Simulation summary

rhombohedral Hf3TaC4 (No. 166), B substitutional on C (next to 6 Hf), substitution level 1/16
functional: optB86b-vdW
remark: doubtful: it includes the strain energy of another functional's geometry
energy of substitution: 1.27 eV